Calculated properties

clean Ru(0001) surface, surface Ru atom (bonded to 9 Ru, and to N of the adsorbate; 0.1 Å above the adsorbate-free surface's top heavy atom) beside intact adsorbed MeNH2, adsorbate coverage of 0.99 per nm² | PBEsol ΔSCF on r²SCAN+rVV10 geometries (remark: its lab check passed, but had no case like this) | BE(Ru 3d5/2) relative to the Fermi edge with single-line experimental calibration 279.87 eV | Ru 3d5/2 binding energy shift relative to the substrate peak -0.12 eV